Relaxed structures from a DFT study of atomic F adsorbed on Ru/Si-terminated CsCl-type RuSi(110) precovered with 3.1 Cl per nm²

They can include metastable forms and reference structures, such as a clean host or a free molecule. Learned potentials proposed many of the starting structures, and made any amorphous part.

A slab (Cl3FRu32Si32), relaxed in rev-vdW-DF2 with the first 32 atoms held:
68
Lattice="10.1525 0 0 -3.3842 9.5719 0 0 0 22.5" pbc="T T F"
Ru 0.846 1.196 6
Si 3.384 1.196 6
Ru 5.922 1.196 6
Si 8.46 1.196 6
Si 0 3.59 6
Ru 2.538 3.59 6
Si 5.076 3.59 6
Ru 7.614 3.59 6
Ru -0.846 5.982 6
Si 1.692 5.982 6
Ru 4.23 5.982 6
Si 6.768 5.982 6
Si -1.692 8.375 6
Ru 0.846 8.375 6
Si 3.384 8.375 6
Ru 5.922 8.375 6
Si 0 0 8.072
Ru 2.538 0 8.072
Si 5.076 0 8.072
Ru 7.614 0 8.072
Ru -0.846 2.393 8.072
Si 1.692 2.393 8.072
Ru 4.23 2.393 8.072
Si 6.768 2.393 8.072
Si -1.692 4.786 8.072
Ru 0.846 4.786 8.072
Si 3.384 4.786 8.072
Ru 5.922 4.786 8.072
Ru -2.538 7.179 8.072
Si 0 7.179 8.072
Ru 2.538 7.179 8.072
Si 5.076 7.179 8.072
Ru 2.522 3.564 10.05
Ru 0.841 1.19 10.112
Ru 5.915 1.212 10.104
Ru 7.61 3.591 10.139
Ru -0.855 5.985 10.102
Ru 4.256 6.006 10.05
Ru 0.836 8.389 10.088
Si 3.38 8.366 10.148
Ru 5.942 8.38 10.1
Si 3.398 1.197 10.224
Si 8.468 1.181 10.191
Si 0.006 3.584 10.158
Si 5.032 3.626 10.182
Si 1.736 5.95 10.215
Si 6.744 5.997 10.222
Si -1.689 8.379 10.164
Ru 0.859 4.718 12.135
Ru 2.562 7.199 12.121
Ru 4.182 9.502 12.123
Si 10.04 0.05 12.229
Si 6.88 2.261 12.189
Ru -0.761 2.421 12.164
Si 1.79 2.372 12.179
Ru 4.217 2.499 12.154
Ru 5.808 4.776 12.163
Si 8.369 4.881 12.213
Si 0.075 7.129 12.152
Ru -2.465 7.223 12.168
Ru -0.834 9.5 12.159
Si 5.051 0.02 12.303
Si 5.058 7.105 12.294
Si 3.294 4.898 12.88
Cl 5.907 3.07 14.144
Cl -0.751 3.995 14.193
Cl -2.273 8.761 14.24
F 3.313 4.832 14.513

A slab (Cl3FRu32Si32), relaxed in rev-vdW-DF2 with the first 32 atoms held:
68
Lattice="10.1525 0 0 -3.3842 9.5719 0 0 0 22.5" pbc="T T F"
Ru 0.846 1.196 6
Si 3.384 1.196 6
Ru 5.922 1.196 6
Si 8.46 1.196 6
Si 0 3.59 6
Ru 2.538 3.59 6
Si 5.076 3.59 6
Ru 7.614 3.59 6
Ru -0.846 5.982 6
Si 1.692 5.982 6
Ru 4.23 5.982 6
Si 6.768 5.982 6
Si -1.692 8.375 6
Ru 0.846 8.375 6
Si 3.384 8.375 6
Ru 5.922 8.375 6
Si 0 0 8.072
Ru 2.538 0 8.072
Si 5.076 0 8.072
Ru 7.614 0 8.072
Ru -0.846 2.393 8.072
Si 1.692 2.393 8.072
Ru 4.23 2.393 8.072
Si 6.768 2.393 8.072
Si -1.692 4.786 8.072
Ru 0.846 4.786 8.072
Si 3.384 4.786 8.072
Ru 5.922 4.786 8.072
Ru -2.538 7.179 8.072
Si 0 7.179 8.072
Ru 2.538 7.179 8.072
Si 5.076 7.179 8.072
Ru 0.852 1.195 10.138
Ru 5.939 1.221 10.05
Ru 2.546 3.574 10.104
Ru 7.619 3.596 10.112
Ru -0.865 5.979 10.101
Si 1.696 5.992 10.148
Ru 4.24 5.97 10.088
Ru 0.82 8.352 10.051
Ru 5.931 8.373 10.101
Si 3.428 1.161 10.182
Si 8.454 1.202 10.158
Si -0.008 3.606 10.191
Si 5.063 3.589 10.224
Si 6.766 5.98 10.165
Si -1.668 8.362 10.222
Si 3.341 8.408 10.215
Ru 7.603 0.066 12.136
Ru 0.895 4.856 12.123
Ru 2.514 7.159 12.121
Ru 2.652 0.013 12.164
Ru 4.247 2.287 12.153
Si 6.672 2.414 12.178
Ru 9.221 2.363 12.162
Si 1.58 2.524 12.19
Si -1.578 4.734 12.23
Ru 5.908 4.861 12.159
Ru 7.542 7.136 12.168
Si 5.001 7.229 12.153
Si -3.293 9.479 12.213
Si 3.41 4.764 12.301
Si 0.019 7.255 12.292
Si 1.781 9.457 12.88
Cl 2.557 1.719 14.144
Cl 9.21 0.797 14.196
Cl 7.368 5.584 14.236
F 1.761 9.53 14.513

A slab (Cl3FRu32Si32), relaxed in rev-vdW-DF2 with the first 32 atoms held:
68
Lattice="10.1525 0 0 -3.3842 9.5719 0 0 0 22.5" pbc="T T F"
Ru 0.846 1.196 6
Si 3.384 1.196 6
Ru 5.922 1.196 6
Si 8.46 1.196 6
Si 0 3.59 6
Ru 2.538 3.59 6
Si 5.076 3.59 6
Ru 7.614 3.59 6
Ru -0.846 5.982 6
Si 1.692 5.982 6
Ru 4.23 5.982 6
Si 6.768 5.982 6
Si -1.692 8.375 6
Ru 0.846 8.375 6
Si 3.384 8.375 6
Ru 5.922 8.375 6
Si 0 0 8.072
Ru 2.538 0 8.072
Si 5.076 0 8.072
Ru 7.614 0 8.072
Ru -0.846 2.393 8.072
Si 1.692 2.393 8.072
Ru 4.23 2.393 8.072
Si 6.768 2.393 8.072
Si -1.692 4.786 8.072
Ru 0.846 4.786 8.072
Si 3.384 4.786 8.072
Ru 5.922 4.786 8.072
Ru -2.538 7.179 8.072
Si 0 7.179 8.072
Ru 2.538 7.179 8.072
Si 5.076 7.179 8.072
Ru 2.53 3.56 10.049
Ru 4.255 6 10.049
Ru 0.848 1.183 10.107
Ru 5.918 1.201 10.124
Ru 7.609 3.593 10.124
Ru -0.846 5.989 10.096
Ru 0.84 8.373 10.095
Ru 5.936 8.378 10.107
Si 3.382 1.204 10.164
Si 8.469 1.191 10.168
Si 0.015 3.585 10.2
Si 5.011 3.636 10.245
Si 1.728 5.957 10.172
Si 6.76 5.982 10.164
Si -1.683 8.369 10.228
Si 3.393 8.363 10.2
Ru 0.91 4.836 12.135
Ru 2.513 7.102 12.135
Ru 7.684 0.028 12.156
Ru 2.575 0.06 12.158
Ru 9.304 2.318 12.156
Ru 4.146 2.379 12.167
Si 1.646 2.5 12.205
Si 6.639 2.485 12.162
Si -1.551 4.75 12.194
Ru 5.908 4.871 12.167
Ru 7.57 7.125 12.158
Si 4.96 7.188 12.205
Si -3.306 9.517 12.217
Si 1.773 9.451 12.193
Si -0.026 7.198 12.267
Si 3.43 4.754 13
Cl 4.075 0.778 14.213
Cl 7.692 1.742 14.154
Cl 7.395 5.473 14.213
F 3.482 4.717 14.63

A slab (Cl3Ru32Si32), relaxed in rev-vdW-DF2 with the first 32 atoms held:
67
Lattice="10.1525 0 0 -3.3842 9.5719 0 0 0 22.5" pbc="T T F"
Ru 0.846 1.196 6
Si 3.384 1.196 6
Ru 5.922 1.196 6
Si 8.46 1.196 6
Si 0 3.59 6
Ru 2.538 3.59 6
Si 5.076 3.59 6
Ru 7.614 3.59 6
Ru -0.846 5.982 6
Si 1.692 5.982 6
Ru 4.23 5.982 6
Si 6.768 5.982 6
Si -1.692 8.375 6
Ru 0.846 8.375 6
Si 3.384 8.375 6
Ru 5.922 8.375 6
Si 0 0 8.072
Ru 2.538 0 8.072
Si 5.076 0 8.072
Ru 7.614 0 8.072
Ru -0.846 2.393 8.072
Si 1.692 2.393 8.072
Ru 4.23 2.393 8.072
Si 6.768 2.393 8.072
Si -1.692 4.786 8.072
Ru 0.846 4.786 8.072
Si 3.384 4.786 8.072
Ru 5.922 4.786 8.072
Ru -2.538 7.179 8.072
Si 0 7.179 8.072
Ru 2.538 7.179 8.072
Si 5.076 7.179 8.072
Ru 0.843 1.194 10.122
Ru 5.92 1.198 10.101
Ru 2.546 3.584 10.097
Ru 7.619 3.585 10.109
Ru -0.857 5.988 10.105
Ru 4.244 5.968 10.094
Ru 0.826 8.383 10.1
Ru 5.931 8.373 10.106
Si 3.385 1.196 10.161
Si 8.459 1.2 10.162
Si 0 3.598 10.196
Si 5.066 3.596 10.221
Si 1.693 5.985 10.154
Si 6.769 5.981 10.161
Si -1.674 8.361 10.221
Si 3.382 8.374 10.195
Ru 7.618 0.069 12.148
Ru 0.89 4.838 12.13
Ru 2.517 7.138 12.119
Ru 2.605 0.042 12.163
Ru 4.216 2.328 12.156
Si 6.698 2.444 12.193
Ru 9.233 2.359 12.169
Si 1.618 2.494 12.194
Si -1.578 4.733 12.247
Ru 5.929 4.855 12.154
Ru 7.541 7.14 12.167
Si 4.999 7.218 12.173
Si -3.295 9.485 12.214
Si 1.754 9.509 12.201
Si 3.413 4.778 12.313
Si -0.014 7.209 12.316
Cl 9.169 0.764 14.211
Cl 2.734 1.605 14.239
Cl 7.361 5.6 14.252
